First-principles data

SevenNet-0 (machine-learned potential) predicts that CdHOF (space group Pmn2_1, #31) has a mean atomic volume of 12.1 Å^3/atom.